First-principles data

Q: What does r2SCAN+D3(BJ)-ATM give for Sn3P4 (space group R-3m)?
A: The density of states within about 0.2 eV of the Fermi level is 0.205 states/eV per atom.

Q: What does DFT (r2SCAN) give for the (100) face of SrMgAg5 (space group I-4m2) (3.6 Å thick film)?
A: The density of states within about 0.2 eV of the Fermi level is 0.377 states/eV per atom.

Task: estimate the AM05 result for the (001) face of CaMgIn (space group Pnma) (17.5 Å thick film).
Answer: density of states within about 0.2 eV of the Fermi level 0.731 states/eV per atom

Q: What does DFT-PBEsol give for the (110) surface of ZrAuZn2 (space group F-43m) (6.8 Å film)?
A: The density of states within about 0.2 eV of the Fermi level is 0.629 states/eV per atom.

Q: What does DFT-PBEsol give for the (001) surface of LaAlGe2 (space group Cmcm) (4.7 Å film) (remark: doubtful)?
A: The density of states within about 0.2 eV of the Fermi level is 0.423 states/eV per atom.

Q: What does DFT (r2SCAN) give for the (110) face of Ta5W4Cu (space group P4/mmm) (9.1 Å thick film)?
A: The density of states within about 0.2 eV of the Fermi level is 0.814 states/eV per atom.

Q: What does DFT (r2SCAN) give for the (110) face of ZrTiSi4 (space group Pmma) (7.6 Å thick film)?
A: The density of states within about 0.2 eV of the Fermi level is 0.335 states/eV per atom.

Q: What does DFT-PBEsol give for Co2Ni7 (space group P-31m)?
A: The density of states within about 0.2 eV of the Fermi level is 1.233 states/eV per atom, the spin polarisation near the Fermi level is -75.26 %, the shear modulus (Hill average) is 117.8 GPa, the Young's modulus (Hill average) is 302.4 GPa, the elastic constant C11 is 418.5 GPa and the elastic constant C12 is 154.6 GPa.

Task: estimate the DFT-PBEsol result for Ba3Zn4Ge2 (space group C2/m).
Answer: density of states within about 0.2 eV of the Fermi level 0.599 states/eV per atom

Q: What does hybrid DFT (HSE06) give for the (100) surface of HfRhPtIn (space group I-4m2) (6.3 Å film)?
A: The density of states within about 0.2 eV of the Fermi level is 0.622 states/eV per atom.

Task: estimate the WC result for the (101) surface of bct Sn (space group I4/mmm) (15.4 Å film).
Answer: density of states within about 0.2 eV of the Fermi level 0.606 states/eV per atom

Task: estimate the DFT-PBEsol result for the (110) surface of Y8Ag2Ga (space group C2/m) (9.8 Å film).
Answer: density of states within about 0.2 eV of the Fermi level 1.310 states/eV per atom

Q: What does DFT (r2SCAN) give for the (100) face of LaPdCuSn2 (space group P4/nmm) (4.5 Å thick film)?
A: The density of states within about 0.2 eV of the Fermi level is 0.706 states/eV per atom.

Q: What does hybrid DFT (HSE06) give for the (11-20) face of SrNiAl2 (space group R3m) (10.5 Å thick film) (remark: doubtful)?
A: The density of states within about 0.2 eV of the Fermi level is 0.413 states/eV per atom.

Q: What does r2SCAN+rVV10 give for the (001) surface of CoGe (space group Pnma) (6.0 Å film)?
A: The density of states within about 0.2 eV of the Fermi level is 0.674 states/eV per atom.

Task: estimate the hybrid DFT (HSE06) result for the (100) face of Sn4PSe3 (space group I4/mmm) (8.7 Å thick film).
Answer: density of states within about 0.2 eV of the Fermi level 0.167 states/eV per atom